When near-interface V_O in a SiO₂/Si₃N₄ stack (depth in a-Si₃N₄ = 0.2 Å, relative to interface 1) is calculated with HISS (remark: one site in one model; shallow levels aren't counted; the carrier is trapped on other atoms nearby; the defect moves or rebonds away from this site), the preferred charge state for a Fermi level at the valence band top of amorphous Si₃N₄ is 2 e and the stable charge state with the Fermi level at the conduction band minimum of a-Si₃N₄ is -1 e.